Simulation summary

r2SCAN molecular dynamics run on HCl-treated Si(110) (starting termination of one H per top Si, uptake of 3.2 HCl per nm²), recoil ejection of SiHCl2 from the surface, whole SiHCl₂ group kicked along the outward surface normal, 1 Si–Si bond to the surface, group's Si atom 1.43 Å below the topmost atom, 1.25 nm² cell, 0 K (remark: not checked against measurements) finished: outward translational energy of desorbed SiHCl₂ (estimated, 5.125 eV recoil) = 0.09 eV, outward translational energy of desorbed SiHCl₂ (estimated, 5.407 eV recoil) = 0.31 eV
r²SCAN run on amorphous In-Ga-O with In:Ga = 1:5, Ga atom (bonded to 4 O; 3.56 Å from the defect) at interstitial H (charge +1; as a hydroxyl; nearest metals Ga at 2.4 Å, Ga at 2.5 Å, Ga at 2.6 Å, Ga at 2.8 Å and Ga at 3.1 Å) (remark: such values missed their lab check; a learned potential made the glass; includes a lasting rearrangement of the glass) finished: NQCC C_Q for Ga-71 = 14.9 MHz, ηQ = 0.85
HSE06 run on interstitial N₂ molecule in a-InGaZnO of composition In:Ga:Zn = 5:1:6, at the edge of a void, where it stays intact as N₂ at net charge 0, one N attached to Zn at 2.49 Å and the other with no metal neighbor, electron chemical potential at the CBM, N₂ gas reservoir (remark: a learned potential made the glass; not checked against measurements; without dispersion; one site in one model) finished: defect formation energy E^f[X^q] for q = 0 = 0.91 eV
CCSD(T)//ωB97X-D3(BJ) run on dissociative electron capture by isolated Co(CO)₂(NO)(OH₂) giving neutral CO and a loosely bound Co(CO)(NO)(OH₂)⁻ complex (remark: not checked against measurements; some of this molecule's thresholds have a large triples correction) finished: 0 K thermochemical limit for the reaction = 0.33 eV
HSE06 ΔSCF on r2SCAN+rVV10 geometries run on SiO₂(101) (α-cristobalite, OSiMe3: 2.4 nm⁻², OH: 2.4 nm⁻²), O atom (in a molecule with no bond to the surface; bonded to H and C; donating an H bond to O) of intact adsorbed tBuCOOH, areal coverage of 0.61 per square nanometer (remark: not checked against measurements; one of several forms of this termination; at best metastable, as a reacted form is lower) finished: core-level O 1s binding-energy shift (relative to O bonded to H and C in gaseous tBuCOOH) = -1.36 eV
PBEsol on rescaled r2SCAN geometries run on zirconium trialuminide in I4/mmm, freestanding 1.94 nm thick membrane with (001) surface orientation, made, 13-atomic-layer D023 slab, both terminations Al, each cut 2.14 Å above the adjacent Al/Zr layer below it, 300 K, in-plane current along [010] (remark: not checked against measurements) finished: ballistic-limit G/W (chemical potential shift Δμ = -0.2 eV) = 9.88 G₀/nm, ballistic-limit G/W (chemical potential shift Δμ = -0.1 eV) = 11.5 G₀/nm, ballistic-limit G/W (chemical potential shift Δμ = +0.1 eV) = 13.6 G₀/nm, ballistic-limit G/W (chemical potential shift Δμ = +0.2 eV) = 13.5 G₀/nm
ωB97M-V/SMD//B3LYP-D4 run on F⁻-induced scission of the Si-Cl bond of the halogen-etched Si model cluster Si(SiH₃)₃-Cl in water, 3 extra explicit H2O, [etchant] = 1 M, associative pathway (remark: this method missed its lab check; no saddle was found, so a constrained structure stands in for it) finished: electronic energy of the silicon–chlorine bond cleavage transition state (TS2) referenced to the infinitely separated reactants = -93.3 kJ/mol
r2SCAN with HSE06 band edges run on zirconium silicate in I4₁/amd, platinum interstitial, growth conditions chosen to minimise the dopant's formation energy, Pt chemical potential 0 eV referenced to the element (remark: a lower state may be missing; not checked against measurements) finished: formation energy in the -4 charge state with the Fermi level at the valence band maximum = 28.71 eV, defect formation enthalpy with the Fermi energy at midgap = 6.26 eV
r2SCAN molecular dynamics run on Cl-modified Mo(110) (4.8 Cl nm⁻² added to the bare surface), recoil ejection of Mo from the surface, Mo kicked along the outward surface normal with 9.989 eV, bonded by 10 Mo-Mo and 2 Mo-Cl bonds, 1.82 Å beneath the topmost atom, 0.84 nm² supercell, T = 0 K, single trajectory finished: displacement of Mo along the outward surface normal after 13.31 fs = 0.58 Å, displacement of Mo along the outward surface normal after 25.01 fs = 1.02 Å, displacement of Mo along the outward surface normal after 42.11 fs = 1.55 Å, displacement of Mo along the outward surface normal after 62.17 fs = 2.07 Å, displacement of Mo along the outward surface normal after 85.78 fs = 2.58 Å, displacement of Mo along the outward surface normal after 112.5 fs = 3.06 Å
HSE06 run on 2H-aluminum nitride, gold atom occupying an aluminum lattice site, charge 0, spin 1, about C1 symmetry, nucleus: N with 3 Al at 1.83 to 1.88 Å and 1 Au at 2.12 Å, 2.12 Å from the atom with the most spin finished: net p-electron spin within the atom's projector augmented-wave sphere = 0.140 electrons
r2SCAN ΔSCF run on CuAu-I ordered In₀.₅Ga₀.₅As in P4̄m2, tellurium–vacancy defect pair (Te_As–V_In), In and Ga in alternate (001) planes (the real alloy is mostly random), charge -2, atom: In with 3 As at 2.62 to 2.63 Å and 1 Te at 2.81 Å, 2.8 Å from the defect (remark: such values missed their lab check, which had only other elements; one k-point can split like atoms by about 0.3 eV) finished: change in indium 3d binding energy from its perfect-crystal value = -0.27 eV, In 3d BE shift due to initial-state effects, relative to the perfect lattice = -0.25 eV, final-state term of the In 3d CLS (referenced to the defect-free bulk) = -0.02 eV
PBEsol on HSE06 geometries run on θ-alumina in C2/m, hafnium–hydrogen defect pair (Hf_Al–Hᵢ), charge +1, spin 1/2, on the Al site with 6 O at a mean 1.93 Å, about Cs symmetry, nucleus: O with 1 H at 1.09 Å and 3 Al at 1.83 to 2.01 Å, 1.09 Å from the atom with the most spin (remark: this charge is never the stable one) finished: isotropic ¹⁷O HFCC = -159 MHz, anisotropic part b of the ¹⁷O hyperfine interaction (A∥ = a_iso + 2b) = -18.6 MHz, ¹⁷O quadrupole coupling constant = -3.55 MHz, integrated spin magnetization in the atom's Voronoi volume = 0.115 electrons
binary-encounter-Bethe (BEB) theory on Hartree-Fock orbitals with an ωB97M-V threshold run on gaseous Ge(dmae)2, name: bis(2-dimethylaminoethoxo)germanium (remark: this method missed its lab check) finished: maximum of the total ionization cross section σ_ion(E) for electron collisions = 31.5 Å²
r²SCAN run on vanadium aluminum carbide in P6₃/mmc, bismuth atom occupying a vanadium lattice site (remark: not checked against measurements) finished: Bi impurity formation energy, referenced to bulk Bi and bulk V = 6.56 eV
r2SCAN on r2SCAN+rVV10 geometries run on amorphous phase of Na₂Si₂O₅, reaction Na-O + H2 → Na-H + H-O of one molecule with one Na-O bond, at the bond with the most stable TS found (remark: barely checked against measurements; a learned potential made the glass; probably about 0.2 eV too low, to judge by coupled cluster on molecules; the search is unsure in glasses with a metal; the attacked bond doesn't fully break) finished: activation barrier ΔE‡ referenced to the molecule's most stable precursor state at the bond = 1.07 eV
HSE06 run on zinc-blende gallium arsenide, platinum atom occupying a gallium lattice site, energetically preferred configuration in each charge state (remark: the spin is unsure) finished: relaxation volume of the defect with charge 0 = -0.3 Å3, slope of the defect formation energy versus biaxial strain in the (001) plane (tensile positive) for charge state 0 = 1 meV/%, ∂E_form/∂ε for [110] uniaxial loading with free lateral relaxation, tensile strain positive, charge 0 = 1 meV/%
DD-PBE0 on HSE06 geometries run on wurtzite gallium nitride in P6₃mc, rhodium interstitial, charge +2, spin 1/2, about Cs symmetry, nucleus: Ga with 4 N at 1.92 to 1.96 Å, 3.88 Å from the atom with the most spin (remark: the isotropic part lacks core polarization) finished: A_iso(⁶⁹Ga) = 32.6 MHz, ⁶⁹Ga anisotropic hyperfine parameter b (A∥ = a + 2b) = 4.25 MHz
rev-vdW-DF2 run on CH₂NH adsorbate on NiAl(100), Al-terminated finished: ΔZPVE on adsorption = 0.06 eV, net QTAIM charge on the adsorbate = -1.58 e, change in work function due to adsorption of one adsorbate per 1.0 nm² = -0.35 eV, highest-frequency harmonic mode of the adsorbate = 3312 cm⁻¹
rev-vdW-DF2 run on hydroxylated (1̄11) surface of monoclinic ZrO₂, with 4.5 bridging OH per square nanometre, ordered monolayer of the silanetriol C12H28O3Si (O-H* + R-Si(OH)3 → O-Si(OH)2R* + H2O, R = dodecyl), 2.25 × 10¹⁴ molecules/cm², 1 per cell (remark: this kind of calculation missed its lab check; such changes were mostly too negative; the silanes aren't cross-linked; protons moved, so the layer isn't quite the equation's product; includes a rearrangement of the surface) finished: work function shift ΔΦ on coating (vacuum-level step, excluding band bending) = -0.64 eV
rev-vdW-DF2 run on Se at the S site of monolayer SnS in its puckered, phosphorene-type phase (free-standing) finished: preferred charge state when the Fermi level lies at the middle of the band gap = 0.00 e
transition-state theory on r2SCAN+rVV10 run on bare Ni(111) surface, etch step CH3Cl(g) → CH3 (on 3 Ni) + Cl (on 3 Ni) (CH3Cl breaking its C-Cl bond), 0.83 nm² slab cell (remark: not checked against measurements) finished: log10(rate/s⁻¹) per free site, from the gas at 1 Torr and 25 °C = 4.9, log10(rate/s⁻¹) per free site, from the gas at 1 Torr and 250 °C = 4.1, log10(rate/s⁻¹) per free site, from the gas at 1 Torr and 600 °C = 4.0, log10 of the rate constant (s⁻¹) from the adsorbed state at 25 °C = 6.0, log10 of the rate constant (s⁻¹) from the adsorbed state at 250 °C = 9.1, log10 of the rate constant (s⁻¹) from the adsorbed state at 600 °C = 10.8
r²SCAN run on a-In–Ga–Zn–O with cation ratio In:Ga:Zn = 2:1:3, 13 O atoms (those within 4 Å of the defect) at an O vacancy (charge 0; the missing O was bonded to 3 In and 1 Zn; nearest metals Zn at 1.9 Å, In at 1.9 Å, In at 2.1 Å, In at 2.3 Å and Ga at 3.3 Å) (remark: not checked against measurements; a learned potential made the glass) finished: mean O 1s binding energy shift in the initial-state approximation, relative to the same atoms without the defect = 0.05 eV
HSE06+D3(BJ) run on an O vacancy with added H near the interface of amorphous HfO2 on monolayer MoS2, 1.1 Å into the amorphous HfO2 from interface 1 (remark: one site in one model; the defect moves or rebonds away from this site; includes a wider rearrangement of the stack; the passivant doesn't stay bonded at the defect; a broken-symmetry spin state; not checked against measurements) finished: H binding energy at fixed charge state q = 0 (free-atom reference, positive = bound) = 3.17 eV
LDA run on bilayer of GaSe-type GaInS2 (S-Ga-In-S from the bottom) on GaSe in AbbA BccB stacking, stacking listed bottom to top, anions in uppercase, layers strained to a common in-plane lattice constant (remark: not checked against measurements) finished: interlayer spacing d (between the facing atomic planes) = 3.003 Å, electrostatic potential step Δφ across the slab (vacuum above minus below) = -421.0 mV, interlayer C-mode frequency (rigid-layer approximation) = 15.9 cm⁻¹, rigid-layer LBM frequency = 26.6 cm⁻¹
r2SCAN+rVV10 run on bare cubic TaN(100), distorted, surface Ta atom (bonded to 4 N, and to C of the adsorbate; 0.7 Å below the adsorbate-free surface's top heavy atom; one of 2 alike) beside reacted CF (split into C (on N and Ta) and F (on Ta)), coverage 0.65 per nm² (remark: the thin slab distorts; the surface is metastable, as it has a lower form; other products may be lower) finished: shortest Ta-N bond distance = 2.13 Å, max. Ta-N bond distance = 2.28 Å, Ta–C(ads) bond length = 2.16 Å
rev-vdW-DF2//r2SCAN+rVV10 run on Cl-covered Rh(100) at a coverage of 10.5 Cl atoms/nm², starting from the clean surface, removal of one surface atom as Rh(g), 1.15 nm² slab cell (remark: not checked against measurements; an upper bound; r2SCAN+rVV10's magnetism here may be an artefact) finished: energy of removal at the most favourable site found, using surface ligands where any are needed = 6.27 eV
r2SCAN+rVV10 run on Mg+Sn co-substituted GaN in the zinc blende structure (cation site fractions: Mg 8.33%, Sn 8.33%), σ = 0, single SQS configuration, Ga₄₀Mg₄Sn₄N₄₈ finished: crystal volume per cation-sublattice site = 23.42 Å3
LDA run on polar orthorhombic (Pca21) HfO2 with Gd on 6.25% of the cation sites and compensating vacancies on 1.56% of the O sites, clamped to the polar phase's (001) plane at -3% biaxial strain, in its own lowest orientation, one quasi-random Hf30Gd2O63 cell (remark: not checked against measurements) finished: total energy difference with respect to the Pca2_1 ferroelectric film = -62.7 meV per formula unit
r²SCAN run on amorphous Ga-Zn-O with Ga:Zn = 1:1, O atom (bonded to 2 Ga and 1 Zn; 3.01 Å from the defect) at interstitial H (charge -1; as a hydroxyl; nearest metals Zn at 2.5 Å, Ga at 2.5 Å, Zn at 2.5 Å, Ga at 2.6 Å and Ga at 3.0 Å) (remark: such values missed their lab check; a learned potential made the glass; metals trap two of the electrons; includes a lasting rearrangement of the glass) finished: ¹⁷O quadrupole coupling C_Q (eQV_zz/h) = 6.03 MHz, ηQ = 0.20
r2SCAN molecular dynamics run on H-modified W(110) (1.2 H nm⁻² added to the bare surface), recoil ejection of WH from the surface, kick along the outward normal to the group WH as a whole with ligands that it shared with its neighbours, which has 10 W-W and 2 H-W bonds to the surface and whose W lies 1.10 Å below the highest atom, 0.85 nm² cell at 0 K (remark: not checked against measurements) finished: estimated outward kinetic energy Ek retained by the tungsten atom after ejection by a recoil of 10.74 eV = 0.05 eV, estimated outward kinetic energy Ek retained by the tungsten atom after ejection by a recoil of 15.6 eV = 5.12 eV
r2SCAN+rVV10 run on a shorted capacitor of polar (Pca21) Hf0.5Zr0.5O2 (001) between Ni(111) electrodes, 8 cation planes thick, ordered alloy, fcc Ni strained to fit the film, abrupt single-domain model, polarization counted from cubic fluorite, at the interface that the polarization points away from (remark: not checked against measurements) finished: surface density of contacts between the film's Hf and the electrode's Ni = 12.6 per nm², shortest distance from a film hafnium atom to an electrode nickel atom = 2.76 Å, average Hf(film)–Ni(electrode) contact distance = 3.25 Å
r2SCAN on a learned potential's geometries run on added oxygen atom in amorphous ZrB₂, avg. across cells (remark: a learned potential made the glass) finished: mean hop length along the easiest endless path = 1.3 Å